Simulation summary

formula, symmetry, case, method, result
Cu2GeO2, C2/c, -, DFT (r2SCAN), lowest optical phonon at the zone centre (negative if imaginary) 21.09 cm⁻¹
CdZn3S4, Amm2, -1.6% biaxial strain in the (001) plane, DFT (r2SCAN), lowest optical phonon at the zone centre (negative if imaginary) 47.22 cm⁻¹; mean electronic relative permittivity 5.482; long-wavelength refractive index (mean over directions) 2.341
KRbTe, P4/nmm, -, DFT-PBEsol, lowest optical phonon at the zone centre (negative if imaginary) 40.77 cm⁻¹; mean electronic relative permittivity 3.985; long-wavelength refractive index (mean over directions) 1.996
CGaHfTa, P-3m1, "biaxial ε∥ = -0.5%, (11-20) plane", PET-MAD-S 1.6 (machine-learned potential), lowest optical phonon at the zone centre (negative if imaginary) 60.01 cm⁻¹
Pt4Au, C2/m, -, PET-OMat-S (machine-learned potential), lowest optical phonon at the zone centre (negative if imaginary) 27.08 cm⁻¹
Cu2S2Sr, P-3m1, -, DFT (r2SCAN), lowest optical phonon at the zone centre (negative if imaginary) 63.41 cm⁻¹
AlIn3Mg2O8, R-3m, -, DFT-PBEsol, lowest optical phonon at the zone centre (negative if imaginary) 84.75 cm⁻¹; mean electronic relative permittivity 3.856; long-wavelength refractive index (mean over directions) 1.964; birefringence (extraordinary less ordinary index) -0.014
AgAl2Zr, P4/mmm, -, DFT (r2SCAN), lowest optical phonon at the zone centre (negative if imaginary) 106.3 cm⁻¹
BiNaSe2, R-3m, -, hybrid DFT (HSE06), lowest optical phonon at the zone centre (negative if imaginary) 62.29 cm⁻¹
RhTiZr2, P4/mmm, -, hybrid DFT (HSE06), lowest optical phonon at the zone centre (negative if imaginary) 106.0 cm⁻¹
Ge2RhSi3Zr3, P-62m, -, DFT-PBEsol, lowest optical phonon at the zone centre (negative if imaginary) -72.38 cm⁻¹
Fr2Tl3InCl6, Amm2, -, DFT (r2SCAN), lowest optical phonon at the zone centre (negative if imaginary) -84.35 cm⁻¹; mean electronic relative permittivity 3.341; long-wavelength refractive index (mean over directions) 1.828